Simulation summary

Crystal & Symmetry & Case & Method & Remark & Result \\
\hline
AlAgRhTi & I$\bar{4}$m2 & using the TiCoAgAl cell parameters & r2SCAN+rVV10 & - & N(E) within ~0.2 eV of E$_F$ 0.759 states/eV per atom; avg. Fermi velocity v$_F$ 2.833 10⁵ m/s \\
C$_{12}$H$_{12}$S$_4$ & P2$_1$/c & - & rVV10 & without LO-TO splitting & maximum zone-center phonon frequency (no LO-TO splitting) 3025 cm⁻¹ \\
CsHgAlF6 & P312 & - & HSE06 & doubtful: two programs disagree under PBEsol & orientationally averaged effective hole mass (harmonic average) 6.451 m_0 \\
Bi$_2$TiZr$_3$La$_4$Sb$_2$ & C2 & - & HSE12s & - & N(E) within ~0.4 eV of E$_F$ 0.712 states/eV per atom; spin polarization ratio near the Fermi energy -3.57 %; highest spin magnetic moment among all atomic sites 1.746 μB \\
SnZnAg$_2$S$_2$Te$_2$ & P1 & - & r²SCAN & doubtful: it includes the strain energy of another functional's geometry & relative energy vs. Fmm2 ordering 64.20 meV atom⁻¹ \\
Mg$_2$PbAs$_2$O$_8$ & R$\bar{3}$ & - & HSE06 & - & average volume per atom 12.5 Å3/atom \\
GaB$_2$NSb$_2$ & P3m1 & - & r2SCAN+SOC & - & N(E) within ~0.2 eV of E$_F$ 0.071 states/eV per atom \\
Sn$_3$Cu & Pm$\bar{3}$m & using the CuIn$_3$ cell parameters & PBEsol & - & theoretical bandgap energy 0.00 eV \\